Calculated properties

compound; method; remark; d_TS(Ti-N), breaking bond [Å]; ν_imag of the transition state (magnitude, slab frozen) [cm⁻¹]; net QTAIM charge on the adsorbate in the transition state [e]; zero-point energy correction to the forward activation energy [eV]
the reaction Ti(C6H6)(NH2)* → Ti(C6H6)* + NH2* on N/Ti-terminated TiN(100); rev-vdW-DF2; -; 3.37; 85; -0.23; -0.02
reaction Ti(N(CH3)2)Cl* → TiCl* + N(CH3)2* on Al-terminated γ-TiAl(110); rev-vdW-DF2; -; 2.88; 118; -0.76; -0.04
reaction Ti(CH3NCH2)* → Ti* + CH3NCH2* on Si-terminated C49-TiSi2(021) (axes a < c < b); rev-vdW-DF2; the surface itself rearranges; 2.53; 99; -0.08; -0.01